DFT results

Calculations on an O atom (bonded to 1 In and 3 Ga; to 3 Ga without the defect; 3.64 Å from the defect) at an O vacancy holding one H (charge -1; as H on metal; the missing O was bonded to 2 In and 2 Ga; nearest metals In at 1.6 Å, In at 2.0 Å, Ga at 2.2 Å, Ga at 3.0 Å and Ga at 3.3 Å) in amorphous In-Ga-O with In:Ga = 2:1 with LAK on r2SCAN geometries (remark: such values missed their lab check; a learned potential made the glass; it may ionize in a larger cell; metals trap two of the electrons, and in HSE06 such forms are almost never as stable as charge +1; includes a lasting rearrangement of the glass) yield a C_Q (e²qQ/h) of ¹⁷O of -3.22 MHz.
With LAK on r2SCAN geometries, we obtain for an O atom (neighbours Ga at 1.83 Å (which has 4 O), In at 2.06 Å (5 O), In at 2.25 Å (6 O); H at 2.07 Å; 2.07 Å from the defect) at an O vacancy holding one H (charge -1; as H on metal; the missing O was bonded to 2 In and 2 Ga; nearest metals Ga at 1.6 Å, Ga at 1.7 Å, In at 2.5 Å, In at 2.9 Å and In at 3.5 Å) in a-InGaZnO (In:Ga:Zn = 3:2:1) (remark: such values missed their lab check; a learned potential made the glass; metals trap two of the electrons, and in HSE06 such forms are almost never as stable as charge +1; includes a lasting rearrangement of the glass) a C_Q (e²qQ/h) of ¹⁷O of 6.58 MHz and an asymmetry ηQ of the quadrupole coupling tensor of 0.23.
With HSE06 on r2SCAN geometries, we obtain for an O atom (bonded to 3 Ga; to 3 Ga and 1 Zn without the defect; 3.07 Å from the defect) at an O vacancy (charge +2; the missing O was bonded to 1 In, 1 Ga and 1 Zn; nearest metals Ga at 2.0 Å, Zn at 2.3 Å, In at 2.8 Å, Ga at 3.1 Å and Zn at 3.1 Å) in amorphous In-Ga-Zn oxide (In:Ga:Zn = 1:4:1) (remark: such values missed their lab check; a learned potential made the glass; includes a lasting rearrangement of the glass) a C_Q (e²qQ/h) of ¹⁷O of 5.98 MHz.
With LAK on r2SCAN geometries, we obtain for an O atom (bonded to 2 In, 1 Ga and 1 Zn; 2.63 Å from the defect) at an O vacancy (charge 0; the missing O was bonded to 2 In, 1 Ga and 1 Zn; nearest metals Ga at 1.4 Å, In at 2.0 Å, In at 2.2 Å, Zn at 2.6 Å and Ga at 3.2 Å) in amorphous In-Ga-Zn oxide (In:Ga:Zn = 3:1:1) (remark: such values missed their lab check; a learned potential made the glass; it may ionize in a larger cell) a C_Q (e²qQ/h) of ¹⁷O of -2.09 MHz.
With LAK on r2SCAN geometries, we obtain for an O atom (bonded to 4 Zn; 2.76 Å from the defect) at an O vacancy with one H 4.0 Å away (charge -1; as H on metal; the missing O was bonded to 4 Zn; the metals nearest to the vacant site are In at 1.9 Å, Zn at 2.0 Å, Zn at 2.0 Å, Zn at 2.0 Å and In at 3.2 Å) in amorphous In-Zn-O with In:Zn = 1:5 (remark: such values missed their lab check; a learned potential made the glass; it may ionize in a larger cell; metals trap two of the electrons, and in HSE06 such forms are almost never as stable as charge +1) a C_Q (e²qQ/h) of ¹⁷O of -2.06 MHz.
Calculations on an O atom (bonded to 2 Ga and 1 Zn; 3.58 Å from the defect) at an O vacancy (charge +2; the missing O was bonded to 2 Ga and 1 Zn; nearest metals Ga at 1.6 Å, Ga at 2.0 Å, Zn at 2.0 Å, Zn at 3.0 Å and Zn at 3.4 Å) in amorphous Ga-Zn-O with Ga:Zn = 1:1 with LAK on r2SCAN geometries (remark: such values missed their lab check; a learned potential made the glass; includes a lasting rearrangement of the glass) yield a C_Q (e²qQ/h) of ¹⁷O of 5.10 MHz.
With HSE06 on r2SCAN geometries, we obtain for an O atom (bonded to 1 In and 2 Ga; 2.89 Å from the defect) at an O vacancy holding one H (charge -1; as H on metal; the missing O was bonded to 3 Ga; nearest metals Ga at 1.8 Å, Ga at 1.8 Å, Ga at 2.0 Å, Ga at 3.3 Å and Ga at 3.6 Å) in amorphous In-Ga-O with In:Ga = 1:5 (remark: such values missed their lab check; a learned potential made the glass; metals trap two of the electrons, and in HSE06 such forms are almost never as stable as charge +1) a C_Q (e²qQ/h) of ¹⁷O of 4.68 MHz.
Calculations on an O atom (bonded to 1 Ga and 2 Zn at 1.81 to 1.96 Å) in amorphous Ga-Zn-O with Ga:Zn = 1:2 (sample 6, generated by quenching, no defect introduced) with DFT-r2SCAN (remark: such values missed their lab check; a learned potential made the glass) yield a C_Q (e²qQ/h) of ¹⁷O of 3.66 MHz and an asymmetry ηQ of the quadrupole coupling tensor of 0.81.